{"compound": "ZrGeO4", "space_group": "I41/a", "method": "r²SCAN", "computed band gap [eV]": 4.59}
{"compound": "BeZn3SeTe2S", "space_group": "Pmm2", "method": "PET-MAD-S 1.6+D3(BJ) (machine-learned potential)", "shear modulus (Hill average) [GPa]": 32.15, "Young's modulus (Hill average) [GPa]": 82.09, "highest zone-centre vibration of the computed cell [cm⁻¹]": 479.2, "energy of mixing from BeZn3SeTe3 and BeZn3SeS3 in the Pmm2 structure [meV/atom]": 35.61, "Poisson's ratio (Hill average)": 0.277, "longitudinal speed of sound in a polycrystal [km/s]": 4.475}